According to HSE06 + transition-state theory with r2SCAN prefactors, a V_O+2H complex in a-InGaZnO4 (mean over sites) (remark: a learned potential made the glass; not checked against measurements; a larger cell would probably lower r2SCAN's barrier at some sites) has a log10 hop frequency per second over the lowest barrier taking two H bonded to metals to H2, charge 0, 100 °C of -3.8, a log10 hop frequency per second over the lowest barrier taking two H bonded to metals to H2, charge 0, 250 °C of 1.1 and a log10 hop frequency per second over the lowest barrier taking two H bonded to metals to H2, charge 0, 400 °C of 3.8.